First-principles data

* AcB4O6N (Pmn21): r2SCAN shear modulus μ 135 GPa, elastic modulus (E) 325 GPa
* LiLuO2 (I41/amd): r2SCAN shear modulus μ 66 GPa, elastic modulus (E) 165 GPa
* Ba2YVO6 (Fm-3m): r2SCAN shear modulus μ 84 GPa, elastic modulus (E) 214 GPa
* bowieite (Rh2S3): r2SCAN shear modulus μ 87 GPa, elastic modulus (E) 222 GPa
* GaGe14VO32 (Cmmm): r2SCAN+rVV10 shear modulus μ 143 GPa, elastic modulus (E) 362 GPa
* scheelite HfGeO4: r2SCAN+rVV10 shear modulus μ 107 GPa, elastic modulus (E) 279 GPa
* SmVB4 (Pbam): r2SCAN shear modulus μ 191 GPa, elastic modulus (E) 439 GPa
* Na2PtO2 (Immm): r2SCAN shear modulus μ 31 GPa, elastic modulus (E) 83 GPa
* PaOs3B (Pm-3m): r2SCAN shear modulus μ 145 GPa, elastic modulus (E) 373 GPa
* LiBeP (P4/nmm): r2SCAN shear modulus μ 46 GPa, elastic modulus (E) 112 GPa
* SrPd5 (P6/mmm): r2SCAN shear modulus μ 49 GPa, elastic modulus (E) 130 GPa
* ordered K0.875Li0.125ScCl2F2 (Fmm2): r2SCAN shear modulus μ 18 GPa, elastic modulus (E) 44 GPa
* ThSi2N2 (P-3m1): r2SCAN shear modulus μ 73 GPa, elastic modulus (E) 187 GPa
* AlTaO4 (I41md): r2SCAN+rVV10 shear modulus μ 130 GPa, elastic modulus (E) 330 GPa
* WON (P21/c): r2SCAN shear modulus μ 120 GPa, elastic modulus (E) 310 GPa
* alpha-quartz GeO2: r2SCAN+rVV10 shear modulus μ 27 GPa, elastic modulus (E) 67 GPa [measured: GeO2 (amorphous, vitreous): Young's modulus 43.3 GPa (298 K); GeO2 (rutile structure, P42/mnm): shear modulus 150.8 GPa (298 K, isotropic average)]
* alpha-NaAlO2 (R-3m): r2SCAN shear modulus μ 107 GPa, elastic modulus (E) 260 GPa
* Dy2S3 (Pnma): r2SCAN shear modulus μ 42 GPa, elastic modulus (E) 108 GPa
* ScBeAlC2 (P3m1): r2SCAN shear modulus μ 158 GPa, elastic modulus (E) 369 GPa
* Y2O2Se (P-3m1): r2SCAN shear modulus μ 68 GPa, elastic modulus (E) 170 GPa
* ZrGaSb (I4/mmm): r2SCAN shear modulus μ 17 GPa, elastic modulus (E) 48 GPa
* PrBS3 (Pna21): r2SCAN shear modulus μ 26 GPa, elastic modulus (E) 67 GPa
* HfNF (Fdd2): r2SCAN shear modulus μ 77 GPa, elastic modulus (E) 202 GPa
* delafossite-type CuTaN2: r2SCAN shear modulus μ 67 GPa, elastic modulus (E) 183 GPa